First-principles data

r²SCAN on r²SCAN+rVV10 geometries run on borophosphosilicate glass with three B and two P to 14 Si (modelled as Si28B6P4O75), reaction B-O + H2S → B-SH + H-O of one molecule with one B-O bond, at one 1.36 Å bond picked as typical, with the attacked B bonded to 3 O, and the leaving O to 1 B and 1 Si at an angle of 137° to the bond (remark: the same calculation in r2SCAN+rVV10 missed its lab check on reaction energies; the glass is a bond-switching model; the attacked bond doesn't fully break) finished: product-state energy with the free molecule plus empty glass as the zero of energy (negative = more stable) = 1.25 eV
r²SCAN+rVV10 run on amorphous SiO2 surface with 1.4 free OH/nm², etch step (*O)2SiF2 + HF(g) → (*O)SiF3 + *OH (HF breaking the Si-O back bond, with a neighbouring group of the surface as the proton's relay; once the site has reacted with 1 HF), at the Si that starts bonded to F at 1.58, F at 1.58, O at 1.59 and O at 1.61 Å, whose 1.61 Å bond breaks, 1.45 nm² cell (remark: not checked against measurements; one patch of a glass that a learned potential made; one site of one small amorphous model; other bonds change too; the surface is metastable, as it has a lower form) finished: product energy relative to the separated reactants = -0.89 eV
r²SCAN+rVV10 run on otherwise clean GaSb(110), reaction CH3* + H* → CH4(g) (recombinative desorption) at two bonded surface atoms (Ga-CH3 and Sb-H), 1.58 nm² cell (remark: not checked against measurements) finished: net reaction energy to the desorbed, separated products = -0.36 eV, surface reaction energy excluding product desorption = -0.53 eV, ΔE_des of the gaseous product = 0.18 eV
HSE06-D3(BJ)//r²SCAN+rVV10 run on Ge(111), with one F on each top Ge atom, etch step F(g) → F (on the site's own Ge), with none of the surface's bonds parted (the first reaction of F• near the Ge-Ge back bond of (*Ge)2GeF2; once the site has reacted with 1 F2), 1.25 nm² cell (remark: not checked against measurements; an adsorbed atom starts beneath the surface; its electronic state is in doubt) finished: reaction energy relative to the separated reactants = -2.63 eV
rev-vdW-DF2 run on CH4(ads) → CH3(ads) + H(ads) over CH3-precovered (6.8 per nm²) Co/Si-terminated CoSi(100), 1.17 nm² cell (remark: not checked against measurements; the layer rearranges into a higher form than its reference, and a lower one may exist) finished: ΔE_r (each adsorbed species calculated separately) = 0.85 eV
RPBE//r²SCAN+rVV10 run on clean AlN(000-1) surface with aluminum adatoms in a (2×2) arrangement, reaction Si2H6(g) → SiH3* + SiH3* (dissociative adsorption; SiH3 goes to the N rest atom and SiH3 to the Al adatom) at an adatom and the nearest rest atom (bare Al and bare N), 1.00 nm² cell (remark: not checked against measurements) finished: reaction energy from separated reactants to product = -2.34 eV
r²SCAN on r²SCAN+rVV10 geometries run on Zr2Al2O7 in non-crystalline form, reaction Al-O + H2 → Al-H + H-O of one molecule with one Al-O bond, at one 2.08 Å bond picked as typical, with the attacked Al bonded to 5 O, and the leaving O to 2 Al and 2 Zr at angles of 91°, 94° and 109° to the bond (remark: the same calculation in r2SCAN+rVV10 missed its lab check on reaction energies; a learned potential made the glass; other bonds change too; the search is unsure in glasses with a metal) finished: product-state energy with the free molecule plus empty glass as the zero of energy (negative = more stable) = 1.39 eV
ωB97M-V//r²SCAN+rVV10 run on bare anatase TiO2(001) surface, etch step HCl(g) → Cl (on 1 Ti) + H (on 1 O), with the surface's Ti-O parted (HCl splitting its H-Cl bond, starting over Ti and O), 1.28 nm² cell (remark: not checked against measurements; the surface is metastable, as it has a lower form) finished: reaction energy relative to the separated reactants = -2.15 eV
optB88-vdW//rev-vdW-DF2 run on the reaction CHCCHCC* → CHCCCC* + H* on Al/Ru-terminated RuAl(110) (remark: not checked against measurements) finished: ΔE_r (each adsorbed species calculated separately) = 0.73 eV
rev-vdW-DF2 run on step in which adsorbed CHC and adsorbed O react to give adsorbed C2 and adsorbed OH on Ir(100) (remark: not checked against measurements) finished: ΔE_r (each adsorbed species calculated separately) = 0.71 eV
r²SCAN on r²SCAN+rVV10 geometries run on SnO2 in non-crystalline form, reaction Sn-O + HBr → Sn-Br + H-O of one molecule with one Sn-O bond, mean over 3 typical bonds (remark: the same calculation in r2SCAN+rVV10 missed its lab check on reaction energies; a learned potential made the glass; the search is unsure in glasses with a metal; many such bonds gave no path; at some sites it includes a lasting rearrangement of the glass) finished: product-state energy with the free molecule plus empty glass as the zero of energy (negative = more stable) = 2.74 eV
optB88-vdW//rev-vdW-DF2 run on CHCHCHC* dissociating to CHCHCC* + H* on Al/Cu-terminated η2-CuAl(001) (b < c < a) (remark: not checked against measurements) finished: ΔE_r (each adsorbed species calculated separately) = 0.54 eV
optB88-vdW//rev-vdW-DF2 run on surface reaction CCF2_ads → CF2_ads + C_ads over Rh(100) (remark: not checked against measurements) finished: ΔE_r (each adsorbed species calculated separately) = -0.56 eV
PBE0-D3(BJ) on r²SCAN+rVV10 geometries run on amorphous InGaZnO4, reaction In-O + HF → In-F + H-O of one molecule with one In-O bond, lowest found in a search over such bonds (remark: the same calculation in r2SCAN+rVV10 missed its lab check on reaction energies; a learned potential made the glass; the search is unsure in glasses with a metal; the attacked bond doesn't fully break) finished: product-state energy with the free molecule plus empty glass as the zero of energy (negative = more stable) = -1.07 eV
rev-vdW-DF2 run on the reaction Ta((CH3)3CN)(N(CH3)2)3(NH2)* → Ta((CH3)3CN)(N(CH3)2)2(NH2)* + N(CH3)2* on N-terminated ε-TaN(10-11) (remark: this method puts whole depositions too far uphill) finished: ΔE_r (each adsorbed species calculated separately) = -1.98 eV
PBE0-D3(BJ) on r²SCAN+rVV10 geometries run on a-C:H with a hydrogen content of 36 at.% (simulation cell C96H54), reaction C=C + HBr → C(Br)-CH of one molecule with one C=C bond, mean over 3 typical bonds (remark: the same calculation in r2SCAN+rVV10 missed its lab check on reaction energies; the glass is a bond-switching model; many such bonds gave no path) finished: product-state energy with the free molecule plus empty glass as the zero of energy (negative = more stable) = 1.12 eV
rev-vdW-DF2 on r²SCAN+rVV10 geometries run on In2O3 in non-crystalline form, reaction In-O + NH3 → In-NH2 + H-O of one molecule with one In-O bond, mean over 3 typical bonds (remark: the same calculation in r2SCAN+rVV10 missed its lab check on reaction energies; a learned potential made the glass; the search is unsure in glasses with a metal; at some sites the attacked bond doesn't fully break; at some sites it includes a lasting rearrangement of the glass) finished: product-state energy with the free molecule plus empty glass as the zero of energy (negative = more stable) = 2.09 eV
RPBE//rev-vdW-DF2 run on the reaction Al(N(CH3)2)Cl* → Al(N(CH3)2)* + Cl* on Al-terminated Ni2Al3(10-11) (remark: this method puts whole depositions too far uphill) finished: ΔE_r (each adsorbed species calculated separately) = 0.09 eV
optB88-vdW//rev-vdW-DF2 run on cleavage of SiCl3N(C(CH3)(NCH(CH3)2))(CH(CH3)2)* into N,N'-diisopropylacetamidinate (iPr-amd*) and SiCl3* on Ni/Si-terminated NiSi(010) in the b < a < c setting, iPr-amd: N,N'-diisopropylacetamidinate (remark: not checked against measurements; a lower, chelated state may have been missed) finished: ΔE_r (each adsorbed species calculated separately) = -1.42 eV
optB88-vdW//rev-vdW-DF2 run on reaction (EtCp)* → cyclo[C(CHCH3)CHCHCHCH]* + H* on Co/Si-terminated CoSi2(110) (remark: not checked against measurements) finished: ΔE_r (each adsorbed species calculated separately) = -0.23 eV
HSE06-D3(BJ)//r²SCAN+rVV10 with a ωB97M-V cluster correction run on (100)-oriented Si0.5Ge0.5 with a 2×1 surface whose dimer atoms each carry one H, etch step (*Ge)GeH3 + *Ge-H → *Ge + *Ge + GeH4(g) (GeH4 leaving, with a neighbour's H; once the site has reacted with 2 H2), 1.22 nm² cell (remark: r2SCAN+rVV10 missed its lab check on desorption; may include the relief of strain in an etched pit; one random arrangement of the alloy) finished: rxn energy (to sep. products) = 1.80 eV, E_des of the gaseous product = 0.35 eV
r²SCAN+rVV10 run on clean Ni(111) slab, etch step HCl(g) → Cl (on 3 Ni) + H (on 3 Ni) (HCl breaking its H-Cl bond), 0.83 nm² cell (remark: not checked against measurements) finished: reaction energy relative to the separated reactants = -2.16 eV
r²SCAN+rVV10//rev-vdW-DF2 run on dissociation of adsorbed Al(CH3)3I into Al(CH3)3* and I* on Al-terminated ZrAl3(110) (D0₂₃ structure) (remark: this method puts whole depositions too far uphill; an adsorbate has partly split) finished: ΔE_r (each adsorbed species calculated separately) = -0.88 eV
PBE0-D3(BJ) on r²SCAN+rVV10 geometries run on GeS2 in non-crystalline form, reaction Ge-S + HCl → Ge-Cl + H-S of one molecule with one Ge-S bond, mean over 3 typical bonds (remark: the same calculation in r2SCAN+rVV10 missed its lab check on reaction energies; a learned potential made the glass) finished: product-state energy with the free molecule plus empty glass as the zero of energy (negative = more stable) = 0.04 eV
rev-vdW-DF2 on r²SCAN+rVV10 geometries run on HfSiO4 in non-crystalline form, reaction Si-O + NH3 → Si-NH2 + H-O of one molecule with one Si-O bond, at one 1.62 Å bond picked as typical, with the attacked Si bonded to 4 O, and the leaving O to 2 Si at an angle of 133° to the bond (remark: the same calculation in r2SCAN+rVV10 missed its lab check on reaction energies; a learned potential made the glass; other bonds change too; the search is unsure in glasses with a metal; the search may have missed a lower form) finished: product-state energy with the free molecule plus empty glass as the zero of energy (negative = more stable) = -0.50 eV
RPBE//r²SCAN+rVV10 run on bare W(110), reaction Ru(dmbd)(CO)3 → Ru(dmbd)(CO)2* + CO* (dissociative adsorption; dmbd = 2,3-dimethylbutadiene), 1.13 nm² cell (remark: not checked against measurements) finished: energy change from the separated reactants to the product, at the best site located = -2.81 eV
r²SCAN+rVV10 run on F-covered Nb(110) (0.8 F atoms per nm² on the terrace), etch step *NbF4 + *F → NbF5(g) (the Nb is an adatom, and takes F from the terrace), 1.23 nm² cell (remark: not checked against measurements; the product is barely a minimum) finished: reaction energy excluding product desorption = 0.71 eV, energy change on desorption of the gaseous product = 3.40 eV
rev-vdW-DF2 run on Si2H6_ads + Br_ads → SiH3SiH2_ads + HBr_ads on the Si-terminated tetragonal MoSi2(112) surface pre-covered by 6.5 bromine atoms per square nanometre, 1.24 nm² cell (remark: not checked against measurements; the surface itself rearranges; the layer rearranges into a higher form than its reference, and a lower one may exist; the layer has a lower arrangement that the search missed) finished: ΔE_r (each adsorbed species calculated separately) = 0.91 eV
rev-vdW-DF2 run on the reaction SiI3OCH(CH3)2* → CH3CH(CH3)O* + SiI3* on Si/Ti-terminated C54-TiSi2(131) (axes a < b < c) (remark: not checked against measurements; an adsorbate has partly split) finished: ΔE_r (each adsorbed species calculated separately) = -0.95 eV
HSE06-D3(BJ)//r²SCAN+rVV10 run on (2×2) N-adatom reconstruction of GaN(0001) (otherwise H-covered), reaction OH* + H* → H2O(g) (recombinative desorption) at an adatom and the nearest rest atom (N-H and Ga-OH), 1.05 nm² cell (remark: not checked against measurements; other bonds change too) finished: net reaction energy to the desorbed, separated products = 3.57 eV, surface reaction energy excluding product desorption = 0.00 eV, ΔE_des of the gaseous product = 3.56 eV
r²SCAN+rVV10//rev-vdW-DF2 run on step in which adsorbed CH2CHCH and adsorbed O react to give adsorbed CH2CHC and adsorbed OH on Pt(111) (remark: not checked against measurements) finished: ΔE_r (each adsorbed species calculated separately) = -0.13 eV
HSE06-D3(BJ)//r²SCAN+rVV10 run on Y2O3(111) (bixbyite, Ia-3, fluorinated surface, 3.1 F/nm²), ligand transfer F* + SiHCl(CH3)2 → Cl* + SiHF(CH3)2, which hands Cl to a top Y atom (originally bonded to 3 O and 3 F), 1.94 nm² cell (remark: not checked against measurements) finished: overall reaction energy, separated reactants to separated products = -0.47 eV, final-state energy before desorption, relative to the separated reactants = -1.32 eV, energy change on desorption of the gaseous product = 0.85 eV